Computed values

Task: estimate the LDA+SOC result for WNbSSe3 (P3m1, no. 156).
Answer: density of states N(E) averaged over approximately EF ± 0.2 eV 0.462 states/eV per atom

Task: estimate the DFT (r2SCAN) result for AuCa6SiN2 (Fm-3m, no. 225) (same cell size and shape as Ca6SiGeN2).
Answer: density of states N(E) averaged over approximately EF ± 0.2 eV 0.574 states/eV per atom, VRH shear modulus G 39.78 GPa, Hill-averaged Young's modulus 98.40 GPa, elastic stiffness coefficient c11 115.7 GPa, elastic stiffness coefficient c12 35.63 GPa and elastic stiffness coefficient c44 39.60 GPa

Q: What does DFT (PBE) give for TiNiSi2 (P4/mmm) (+1.5% biaxial strain in the (001) plane)?
A: The density of states N(E) averaged over approximately EF ± 0.2 eV is 0.482 states/eV per atom, the energy relative to the unstrained structure is 4.336 meV atom⁻¹ and the avg. in-plane stress (+ = tension) is 3.662 GPa.

Task: estimate the rev-vdW-DF2 result for VMoS4 (P-6m2, no. 187) (+1% (0001) biaxial strain).
Answer: density of states N(E) averaged over approximately EF ± 0.2 eV 0.327 states/eV per atom, near-EF spin polarization -40.89 %, maximum atom-resolved spin moment 0.702 μB, energy relative to the unstrained structure 2.445 meV atom⁻¹ and avg. in-plane stress (+ = tension) 2.401 GPa

Task: estimate the DFT (PBEsol) result for NbWCN (P3m1).
Answer: density of states N(E) averaged over approximately EF ± 0.2 eV 0.139 states/eV per atom

Q: What does DFT (PBE) give for a free-standing 2D crystal of InCuAsCl (remark: doubtful)?
A: The density of states N(E) averaged over approximately EF ± 0.2 eV is 0.503 states/eV per atom.

Q: What does LAK give for ZrTi2N3 (P-3m1) (+1.5% uniaxial strain along [0001], other dimensions held)?
A: The density of states N(E) averaged over approximately EF ± 0.2 eV is 0.373 states/eV per atom.

Task: estimate the DFT (PBEsol) result for Ti3VC2N2 (R3m) (-4.5% biaxial strain in the (0001) plane).
Answer: density of states N(E) averaged over approximately EF ± 0.2 eV 0.386 states/eV per atom, energy relative to the unstrained structure 77.43 meV atom⁻¹ and avg. in-plane stress (+ = tension) -30.87 GPa

Q: What does DFT (LDA) give for Ag (Im-3m) (remark: doubtful)?
A: The density of states N(E) averaged over approximately EF ± 0.2 eV is 0.271 states/eV per atom and the structural energy difference ΔE relative to the fcc phase is 48.29 meV atom⁻¹.

Q: What does r2SCAN+rVV10 give for PbIn2GeO4 (P-3m1, no. 164) (at 4 GPa)?
A: The density of states N(E) averaged over approximately EF ± 0.2 eV is 0.346 states/eV per atom.

Task: estimate the DFT (PBE) result for TaHfC2 (R-3m, no. 166) (uniaxial strain ε = +0.8% along [1-100]).
Answer: density of states N(E) averaged over approximately EF ± 0.2 eV 0.282 states/eV per atom, average Fermi velocity 7.370 10⁵ m/s, energy relative to the unstrained structure 1.115 meV atom⁻¹ and uniaxial stress (+ tensile, − compressive) 3.780 GPa

Task: estimate the DFT (PBE) result for LaNi2B2C (I4/mmm) (remark: doubtful).
Answer: density of states N(E) averaged over approximately EF ± 0.2 eV 0.389 states/eV per atom